With r2SCAN meta-GGA, we obtain for the (11-1) surface plane of HfSi2O6 (space group C2/c) (outermost layer O, subsurface Si) a surface formation energy of 1.1 J/m^2. With r2SCAN meta-GGA, we obtain for the (03-1) surface plane of V3CrSe6 (space group P-1) (outermost layer V3CrSe6, subsurface V3CrSe6) a surface formation energy of 0.7 J/m^2. Calculations on the (102) surface plane of tungstia (WO3) (space group P21/c) (outermost layer O, subsurface O and W) with r2SCAN meta-GGA yield a surface formation energy of 0.5 J/m^2. Calculations on the (01-12) surface of delafossite AgRhO2 (space group R-3m) (ending in O over AgRh) with r2SCAN meta-GGA yield a surface formation energy of 1.2 J/m^2. With r2SCAN meta-GGA, we obtain for the (0001) surface plane of Sc5Te3 (space group P63/mcm) (outermost layer half a plane of Sc, subsurface Sc3Te3) a surface formation energy of 0.8 J/m^2. Calculations on the (111) surface plane of GaCo3 (space group Fm-3m) (outermost layer half a plane of Ga, subsurface Co) with r2SCAN meta-GGA yield a surface formation energy of 2.2 J/m^2. Calculations on the (100) surface plane of VHfO4 (space group I41md) (outermost layer O, subsurface O and Hf2V2O4) with r2SCAN+U yield a surface formation energy of 0.6 J/m^2. With r2SCAN meta-GGA, we obtain for the (121) surface plane of CrYS3 (space group Pnma) (outermost layer S (out of 3 S), subsurface 2 S (out of 3 S) and S) a surface formation energy of 0.8 J/m^2. Calculations on the (110) surface plane of Ni3Dy2B6 (space group Cmmm) (outermost layer 2 B, subsurface Dy) with r2SCAN meta-GGA yield a surface formation energy of 2.6 J/m^2. Calculations on the (001) surface plane of GaNiTm (space group Pnma) (outermost layer Tm, subsurface Ni) with r2SCAN meta-GGA yield a surface formation energy of 1.8 J/m^2. With r2SCAN meta-GGA, we obtain for the (100) surface plane of perovskite calcium ruthenium trioxide (outermost layer 2 O, subsurface Ca) a surface formation energy of 1.4 J/m^2. Calculations on the (111) surface of L12 Pt3Sn (space group Pm-3m) (ending in Pt3Sn over Pt3Sn) with r2SCAN meta-GGA yield a surface formation energy of 1.4 J/m^2.